Calculated properties

r2SCAN+rVV10 run on N2 adsorbed on GaN(0001), with NH2 on three in four of the top Ga atoms and NH3 on the rest, coverage 0.95 per nm², intact (remark: the slab has an unscreened polarization field) finished: closest nonbonded contact between adsorbate N and surface H = 2.87 angstrom, largest Δr(N–N) upon adsorption = 0.000 angstrom